Ta3B4 [Immm], neutral missing boron atom, 4i site at (0, 0, 0.44), B-rich conditions
functional: r²SCAN
unrelaxed formation energy E_f: 0.93 eV
change in net magnetic moment: 0.0 μ_B